First-principles data

Ca<sub>3</sub>Pt<sub>3</sub>Al<sub>8</sub> in C2/m
functional: DFT (r2SCAN)
C<sub>abs</sub>/V of a small sphere in water (400–700 nm): 17 μm²/μm³
C<sub>abs</sub>/V of a small sphere in water (700–1350 nm): 4.5 μm²/μm³

Po2Se3 in C2/m
functional: r2SCAN+rVV10
C<sub>abs</sub>/V of a small sphere in water (400–700 nm): 8.6 μm²/μm³
C<sub>abs</sub>/V of a small sphere in water (700–1350 nm): 3.0 μm²/μm³

TiCr2 in Fd-3m
functional: DFT (r2SCAN)
C<sub>abs</sub>/V of a small sphere in water (400–700 nm): 9.4 μm²/μm³
C<sub>abs</sub>/V of a small sphere in water (700–1350 nm): 2.4 μm²/μm³

BaNi<sub>2</sub>Zn<sub>9</sub> in I4<sub>1</sub>/amd
functional: DFT (r2SCAN)
C<sub>abs</sub>/V of a small sphere in water (400–700 nm): 15 μm²/μm³
C<sub>abs</sub>/V of a small sphere in water (700–1350 nm): 4.7 μm²/μm³

CaNi4Ga in Cmmm
functional: DFT (r2SCAN)
C<sub>abs</sub>/V of a small sphere in water (400–700 nm): 20 μm²/μm³
C<sub>abs</sub>/V of a small sphere in water (700–1350 nm): 5.0 μm²/μm³

Ca<sub>2</sub>BiAs<sub>2</sub> in P4/mbm
functional: r2SCAN+rVV10
C<sub>abs</sub>/V of a small sphere in water (400–700 nm): 14 μm²/μm³
C<sub>abs</sub>/V of a small sphere in water (700–1350 nm): 11 μm²/μm³

CoIrPt in I4mm
functional: DFT (r2SCAN)
C<sub>abs</sub>/V of a small sphere in water (400–700 nm): 8.9 μm²/μm³
C<sub>abs</sub>/V of a small sphere in water (700–1350 nm): 2.2 μm²/μm³

Gd<sub>2</sub>Co<sub>17</sub> in R-3m
functional: DFT (r2SCAN)
C<sub>abs</sub>/V of a small sphere in water (400–700 nm): 12 μm²/μm³
C<sub>abs</sub>/V of a small sphere in water (700–1350 nm): 4.5 μm²/μm³

TiNi<sub>4</sub>Rh in F-43m
functional: DFT (r2SCAN)
C<sub>abs</sub>/V of a small sphere in water (400–700 nm): 9.4 μm²/μm³
C<sub>abs</sub>/V of a small sphere in water (700–1350 nm): 3.2 μm²/μm³

BaZnBi<sub>2</sub> in P4/nmm
functional: r2SCAN+rVV10
C<sub>abs</sub>/V of a small sphere in water (400–700 nm): 10 μm²/μm³
C<sub>abs</sub>/V of a small sphere in water (700–1350 nm): 9.5 μm²/μm³

LaMg<sub>2</sub>Cu<sub>9</sub> in P6<sub>3</sub>/mmc
functional: DFT (r2SCAN)
C<sub>abs</sub>/V of a small sphere in water (400–700 nm): 22 μm²/μm³
C<sub>abs</sub>/V of a small sphere in water (700–1350 nm): 2.7 μm²/μm³

CaRuSb<sub>2</sub> in P4/nmm
functional: DFT (r2SCAN)
C<sub>abs</sub>/V of a small sphere in water (400–700 nm): 21 μm²/μm³
C<sub>abs</sub>/V of a small sphere in water (700–1350 nm): 4.8 μm²/μm³

CaIrPdGe<sub>2</sub> in I-4m2
functional: DFT (r2SCAN)
C<sub>abs</sub>/V of a small sphere in water (400–700 nm): 23 μm²/μm³
C<sub>abs</sub>/V of a small sphere in water (700–1350 nm): 6.5 μm²/μm³

Sc2Mg3Al3 in P-6m2
functional: DFT (r2SCAN)
C<sub>abs</sub>/V of a small sphere in water (400–700 nm): 16 μm²/μm³
C<sub>abs</sub>/V of a small sphere in water (700–1350 nm): 4.1 μm²/μm³

AgAu<sub>4</sub>Zn<sub>2</sub>Si in R-3m
functional: DFT (r2SCAN)
C<sub>abs</sub>/V of a small sphere in water (400–700 nm): 14 μm²/μm³
C<sub>abs</sub>/V of a small sphere in water (700–1350 nm): 2.3 μm²/μm³

IrSn2 in Fm-3m
functional: DFT (r2SCAN)
C<sub>abs</sub>/V of a small sphere in water (400–700 nm): 20 μm²/μm³
C<sub>abs</sub>/V of a small sphere in water (700–1350 nm): 6.9 μm²/μm³